Computed values

| crystal | case | method | remark | outward kinetic energy left to the SiF once it has escaped (estimated after a recoil of 29.55 eV) [eV] | outward kinetic energy left to the SiF once it has escaped (estimated after a recoil of 31.17 eV) [eV] | outward kinetic energy left to the SiF once it has escaped (estimated after a recoil of 35.65 eV) [eV] |
|---|---|---|---|---|---|---|
| α-cristobalite SiO2(101) with 4.9 × 10¹⁴ F atoms/cm² | recoil ejection of SiF from the surface, kick 50° from the outward normal at a random open azimuth to the group SiF as a whole, which has 3 Si-O bonds to the surface and whose Si lies 1.45 Å below the highest atom, 1.63 nm² cell at 0 K | r2SCAN molecular dynamics | not checked against measurements | 0.31 | 1.18 | 3.49 |